{"formula": "MoRu3", "sg": "P6_3/mmc", "case": "(0001)-plane biaxial strain: -1.5%", "xc": "r2SCAN", "unit-cell parameter a [angstrom]": 5.378, "c [angstrom]": 4.366, "ρ_calc [g cm⁻³]": 12.12, "average nearest-neighbor distance [angstrom]": 2.678, "shortest Ru–X distance (X in the first shell) [angstrom]": 2.677, "distance from ruthenium to the furthest atom in its first coordination sphere [angstrom]": 2.694}
{"formula": "Ga4AlP5", "sg": "I-4", "xc": "PBE", "remark": "doubtful", "effective mass of electrons [m_0]": 0.37}